Computed values

TiSn2NbSe8 [P3m1] | r2SCAN+D3(BJ) | B0 36 GPa